DFT results

rev-vdW-DF2 predicts that the reaction Al(EtCp)(CH3)* → Al(CH3)* + (EtCp)* on Al/Ni-terminated NiAl(110) (remark: this method puts whole depositions too far uphill) has a surface reaction energy ΔE, each adsorbate in its own cell of -0.05 eV. DLPNO-CCSD(T)/CBS//B3LYP-D4 plus ωB97M-V/SMD solvation with no outer waters and a literature proton hydration energy gives [Hf(OH)4(H2O)2](aq) + NCS⁻(aq) + H⁺(aq) ⇌ [Hf(NCS)(OH)3(H2O)2](aq) + H2O (ligand, in any protonation state: thiocyanate) (remark: not checked against measurements, and ωB97M-V/SMD's mean absolute error on binding constants is 8.1 log units) a log K value for the reaction at 25 °C of 9.6.